ferroelectric orthorhombic HfO2, vacancy on the oxygen sublattice neighboring strontium on the hafnium site (VO–SrHf), charge +1, spin 1/2, on the O site with 3 Hf at a mean 2.10 Å, about C1 symmetry, nucleus: O with 3 Hf at 2.10 to 2.19 Å and 1 O at 2.19 Å, 2.19 Å from the atom with the most spin by DD-PBE0 on HSE06 geometries (remark: this charge is never the stable one; the electron may be partly the host's own) -> a_iso(¹⁷O) -58.1 MHz, uniaxial hyperfine constant b of the oxygen-17 nucleus (A∥ = a + 2b) -72.2 MHz, C_Q(¹⁷O) -6.78 MHz, N↑ − N↓ in the atom's Voronoi cell 0.448 electrons